1. cubic In2O3, (O_{i}–Hf_{In}) defect complex, ground-state structure at each charge state q: r2SCAN (remark: not checked against measurements) lowest principal value of the force dipole tensor at defect charge q = -1, Fermi level at the top of the valence band (positive when it dilates the crystal) 2.8 eV, intermediate principal value of the force dipole tensor (elastic dipole, positive for dilation of the crystal) in the -1 charge state, EF at the valence band top 7.7 eV, highest elastic dipole principal value for the defect with charge -1, Fermi level at the top of the valence band (expansion positive) 8.3 eV
2. amorphous In-Ga-Zn-O (In:Ga:Zn = 2:3:1), Zn atom (bonded to 4 O at 1.94 to 2.12 Å), undefected host, quenched structure no. 6: r2SCAN with semicore states (remark: such values missed their lab check; a learned potential made the glass) C_Q (e²qQ/h) of ⁶⁷Zn 24.2 MHz
3. [Fe(C3H4N2)3(H2O)3]³⁺ in aqueous solution, octahedral, sextet, ligand bound by 3 ring N, protonated at ring N ×3; ligand, in any protonation state: imidazole: ωB97M-V/SMD//B3LYP-D4 with no outer waters WBI between Fe and the donor N atom in the ligand ring 0.33, Fe–O(water) Wiberg bond order 0.20
4. reaction MoCp2Cl2* → Mo(cyclo[CCHCHCHCH])CpCl2* + H* on Mo(110) precovered with 1.7 (Cp) per nm², 1.75 nm² surface supercell: harmonic transition-state theory on rev-vdW-DF2 (remark: this method missed its lab check on clean surfaces' barriers; an adsorbed state may be short-lived; the barrier may be too low, as DFT didn't follow the whole path; may be too fast, as any rise to the separated fragments isn't counted) log10 of the forward rate constant in s⁻¹ at 200 °C 11.1, log10 of the forward rate constant in s⁻¹ at 300 °C 11.4, log10 of the forward rate constant in s⁻¹ at 400 °C 11.6